DFT results

Q: What does r2SCAN+rVV10 give for K₂ReI₆ (potassium hexaiodorhenate) in P4/mnc?
A: The crystallographic density Dx is 4.95 g cm⁻³, the decomposition energy (negative if stable) is 7 meV atom⁻¹ and the atomization energy per atom is 2.85 eV atom⁻¹.

Task: estimate the hybrid DFT (HSE06) result for Be₂BPN₄ in I4̄.
Answer: calculated Eg (direct) 5.10 eV

Task: estimate the DFT (r2SCAN) result for NiZnKF₇ in Imma.
Answer: E_form -2.3 eV atom⁻¹

Q: What does DFT (r2SCAN) give for 2H-niobium disulfide (remark: the magnetic order is undecided)?
A: The maximum local moment m_max is 0.46 μB, the magnetic polarization J is 0.16 T and the magnitude of the spin polarization at the Fermi level is 72 %.

Task: estimate the r2SCAN+U result for MnCa₃SbF₅ in P4/nmm.
Answer: cell volume per atom 16 Å³ per atom

Q: What does DFT (r2SCAN) give for Lu2B4O8(C2O4) in P-1?
A: The magnetic moment is 0.0 μB/atom.

Task: estimate the r2SCAN+rVV10 result for CdCs₂O₂ in Pbcn.
Answer: cell volume per atom 23 Å³ per atom

Q: What does r2SCANh give for Y₂O₂Se (yttrium oxyselenide) in I4/mmm?
A: The magnetic moment is 0.0 μB/atom.